PET-OMat-S+D3(BJ) (machine-learned potential) run on BiSbSe₂Te (R3m), I replacing Te (I_{Te}), 1 in 7 finished: energy of substitution = -0.3 eV
PET-OMat-S (machine-learned potential) run on Si3Se2O4 (C2), B substituting for Si (4-fold site), 1 in 9 finished: energy of substitution = 1.9 eV
GGA-PBEsol run on SrSnO₃ (Imma), In replacing Sn (In_{Sn}), 1 in 6 finished: energy of substitution = 2.4 eV
GGA-PBE run on In2AlAs3 (P3m1), Ge substituting for As (site 5 of 6), 1 in 24 (remark: doubtful: it includes the strain energy of another functional's geometry) finished: energy of substitution = 1.1 eV
DFT-LDA run on SnSi₅Ge₆ (Pm), Ga replacing Si (Ga_{Si}) (site 4 of 5), 1 in 10 (remark: doubtful: it includes the strain energy of another functional's geometry) finished: energy of substitution = 0.1 eV
PET-OMat-S (machine-learned potential) run on MgMn (Pm-3m), Zn replacing Mn (Zn_{Mn}), 1 in 16 finished: energy of substitution = -0.7 eV
GGA-PBEsol run on Y₂Sc₃GaN₆ (P3m1), Sr replacing Y (Sr_{Y}) (site 2 of 2), 1 in 8 finished: energy of substitution = 4.0 eV
DFT-LDA run on TaNbW2S8 (P1), Sc substituting for W (site 2 of 2), 1 in 4 (remark: doubtful: it includes the strain energy of another functional's geometry) finished: energy of substitution = -0.5 eV
r²SCAN+rVV10 run on D024 HfPt3 (P63/mmc), Nb substituting for Hf (site 1 of 2), 1 in 8 finished: energy of substitution = 2.2 eV
GGA-PBEsol run on fcc Ti, Hf at a substitutional site (Hf_{Ti}), 1 in 27 (remark: doubtful: it includes the strain energy of another functional's geometry) finished: energy of substitution = 0.2 eV
GGA-PBE run on HfNbO₄ (P-4m2), Bi replacing Nb (Bi_{Nb}), 1 in 4 (remark: doubtful: it includes the strain energy of another functional's geometry) finished: energy of substitution = 1.4 eV
GGA-PBE run on HfNbGa4 (Pmmm), W substituting for Nb, 1 in 6 finished: energy of substitution = 1.6 eV
GGA-PBEsol run on Mg₂TiSiO₆ (R3), Ga replacing Si (Ga_{Si}), 1 in 4 finished: energy of substitution = 4.8 eV
PBE+D3(BJ) run on CdAs2 (I4122), In substituting for Cd, 1 in 8 (remark: doubtful: it includes the strain energy of another functional's geometry) finished: energy of substitution = 0.2 eV
r²SCAN+rVV10 run on 2H-SnS₂ (P-3m1), Al replacing Sn (Al_{Sn}), under -1.6% of biaxial strain in the (0001) plane, 1 in 18 finished: energy of substitution = -0.4 eV
r²SCAN+rVV10 run on Ba3HfTi2O9 (Pmm2), Sr substituting for Ba (site 1 of 2), 1 in 6 finished: energy of substitution = 0.0 eV
r²SCAN+D3(BJ)-ATM run on Mg₂TiGeO₆ (R3), F replacing O (F_{O}) (site 2 of 2), 1 in 24 (remark: doubtful: it includes the strain energy of another functional's geometry) finished: energy of substitution = 0.4 eV
PET-MAD-S 1.6 (machine-learned potential) run on CdI2-type TiTe₂, P replacing Te (P_{Te}), 1 in 18 (remark: doubtful: it includes the strain energy of another functional's geometry) finished: energy of substitution = 0.6 eV
PET-MAD-S 1.6 (machine-learned potential) run on Zr2CSn MAX phase (P63/mmc), N substituting for C, 1 in 8 finished: energy of substitution = -1.6 eV
r²SCAN run on TiMoS₂Te₂ (P3m1), Sn replacing Ti (Sn_{Ti}), 1 in 4 (remark: doubtful: it includes the strain energy of another functional's geometry) finished: energy of substitution = 3.7 eV
GGA-PBE run on RuIr (R-3m), Ag substituting for Ir, 1 in 16 finished: energy of substitution = 1.9 eV
PET-OMAD-S (machine-learned potential) run on wilkmanite (Ni₃Se₄), Cl replacing Se (Cl_{Se}) (4-fold site), 1 in 16 finished: energy of substitution = 0.1 eV
r²SCAN run on Li₂AuCd (Fm-3m), In replacing Cd (In_{Cd}), 1 in 8 finished: energy of substitution = -0.1 eV
GGA-PBEsol run on C₃Si (P3m1), As replacing Si (As_{Si}), 1 in 9 finished: energy of substitution = 3.6 eV
PET-OMAD-S (machine-learned potential) run on Ga₂AlSb₃ (P3m1), Cd replacing Al (Cd_{Al}) (site 1 of 2), 1 in 6 finished: energy of substitution = 0.6 eV
MACE-MPA-0 (machine-learned potential) run on ZrTi₂N₃ (P-3m1), Bi replacing Zr (Bi_{Zr}), 1 in 4 finished: energy of substitution = 7.5 eV
GGA-PBE run on Ge5Si (P3m1), B substituting for Si, 1 in 4 finished: energy of substitution = 1.0 eV
MACE-MPA-0 (machine-learned potential) run on MgZnSe2 (P3m1), As substituting for Se (next to 1 Mg and 3 Zn), under -0.8% of biaxial strain in the (0001) plane, 1 in 18 finished: energy of substitution = 1.8 eV
DFT-LDA run on Be₄PdZn (F-43m), In replacing Zn (In_{Zn}), 1 in 4 finished: energy of substitution = 0.9 eV
MACE-MPA-0 (machine-learned potential) run on GaAlO3 (R3c), Zn substituting for Ga, 1 in 8 finished: energy of substitution = 2.2 eV
GGA-PBEsol run on Al₂ScInN₄ (R3m), Ge replacing In (Ge_{In}), 1 in 4 finished: energy of substitution = 0.7 eV
SevenNet-0 (machine-learned potential) run on Ba₂YCu₃O₈ (P4/mmm), La replacing Ba (La_{Ba}), 1 in 4 finished: energy of substitution = -3.5 eV